We ran DFT-PBEsol on NiPdSb2 in P-3m1 and found that its density is 9.19 g/cm³ and its states at Fermi level is 0.46 per eV per atom.
We ran DFT-r2SCAN on Li2Pt3 in R-3m and found that its volume is 14.1 Å³ per atom.
We ran DFT-r2SCAN on Zr2Ru3Sb2 in R3m and found that its formation energy is -0.70 eV per atom.
When Ba2TeO5 in C2/c is calculated with DFT-HSE06, the computed least direct gap is 4.34 eV.